With DFT (PBE), we obtain for zinc-blende beryllium sulfide (F-43m) a mean electronic relative permittivity of 5.262, a long-wavelength refractive index (mean over directions) of 2.294 and a birefringence (extraordinary less ordinary index) of 0.000.